DFT results

Q: What does LAK on r2SCAN geometries give for an In atom (with a share of the trapped electrons; neighbours O at 2.11, 2.12 and 2.13 Å; nearest metal In at 2.68 Å; 2.64 Å from the defect) at an O vacancy holding one H (charge -1; as H on metal; the missing O was bonded to 1 In, 1 Ga and 1 Zn; nearest metals Ga at 1.8 Å, Zn at 1.9 Å, In at 2.6 Å, Ga at 2.8 Å and Ga at 3.4 Å) in amorphous InGaZnO₄ with a low mass density of 5.53 g cm⁻³ (remark: such values missed their lab check, which had only other elements; a learned potential made the glass; metals trap two of the electrons, and in HSE06 such forms are almost never as stable as charge +1)?
A: The quadrupole coupling C_Q of ¹¹⁵In is 323 MHz and the field-gradient asymmetry η is 0.85.